HfN (hafnium nitride) (Fm$\bar{3}$m), Hf-site K by r2SCAN (remark: not checked against measurements) => solution energy (against bulk K and bulk Hf) 3.66 eV